Computed values

An O atom (neighbours Ga at 1.86 Å (which has 4 O), Zn at 1.94 Å (4 O), In at 2.09 Å (5 O)) in amorphous phase of InGaZnO4 (3 K/ps quench) (quenched structure 1, no defects, broadening of 1 eV, energy axis shifted so the ZnO peak matches experiment) was studied in r2SCAN with a full core hole (remark: not checked against measurements; a learned potential made the glass), where its O K-edge XAS peak cross-section (1st of 3 peaks) equals 0.96 Mb, its X-ray absorption cross-section σ at the 2nd of 3 O K-edge peaks equals 0.83 Mb and its O K-edge absorption cross section at the 3rd of 3 peaks equals 0.46 Mb.